Computed values

compound & space group & system & method & result \\
\hline
rhombohedral N$_4$TaTi$_3$ & R$\bar{3}$m & - & r2SCAN meta-GGA & density 8.08 g/cm^3; energy relative to the most stable decomposition products 81 meV/atom; atomization energy per atom 6.86 eV atom⁻¹; DOS at E$_F$ 0.42 per eV per atom \\
Ba2MgTeO6 & Fm-3m & - & HSE06 hybrid DFT & volume 13.4 Å^3/atom \\
tetragonal CaCoH$_6$Mg & P4/nmm & - & r2SCAN meta-GGA & maximum local moment m$_{max}$ 0.39 μ_B; magnetisation μ$_{0M}$ 0.00 T; absolute spin polarisation at the Fermi level 0.00 %; magnetic energy difference ΔE = E$_{other}$ − E$_{FM}$ (lowest-energy other order) -10 meV per magnetic atom \\
Al3CrS6 & R3 & (11-26) surface & r2SCAN meta-GGA & surface energy γ 0.50 J/m2 \\
monoclinic Ag$_2$O$_2$Zn & C2/c & - & r2SCAN meta-GGA & bulk modulus 67 GPa \\
tetragonal As$_2$BeSi & P$\bar{4}$2c & (102) facet & r2SCAN meta-GGA & surface energy γ 1.21 J/m2 \\
tetragonal PbNi$_2$V$_2$O$_8$ (lead nickel vanadate) & I4$_1$cd & temperature: 300 & r2SCAN+U & r2SCAN+U BTE 4ph share of heat-carrying phonon scattering at T = 300 K 6.0 %; MFP above which phonons contribute half of κ$_L$ at 300 K from the Boltzmann transport equation with r²SCAN+U 49.1 nm \\
monoclinic Al$_2$MgP$_4$Si & Pc & - & DD-r2SCANH & difference between the lowest direct and fundamental band gaps (E$_{dir}$ − E$_g$) in DD-r2SCANH 0.16 eV \\
hexagonal SZr$_8$ & P6$_3$/mcm & - & r2SCAN meta-GGA & net spin moment 0.00 μ_B/atom \\
hexagonal ordered W$_{0.5}$Mo$_{0.5}$S$_2$ & P$\bar{6}$m2 & - & r2SCAN, of the electrons alone, at long wavelengths & birefringence δ 1.372; refraction index 3.345 \\
ScPt6In & Fm-3m & - & r2SCAN meta-GGA & volume 16.0 Å^3/atom \\
Cs2AlTi2BO8 & I-42d & - & r2SCAN meta-GGA & bulk modulus 110 GPa \\